{"formula": "TaNb2Se6", "sg": "#12", "case": "2D form, 2L", "xc": "PBE+D3(BJ)", "average distance from each atom to its closest neighbor [Å]": 2.563, "thickness d from the bottommost to the topmost atom [Å]": 9.660, "average spacing between adjacent layers [Å]": 6.133}
{"formula": "TaVN2", "sg": "#44", "case": "(100) surface plane, film 7.1 angstroms in thickness", "xc": "r2SCAN+rVV10", "work function Φ [eV]": 4.51}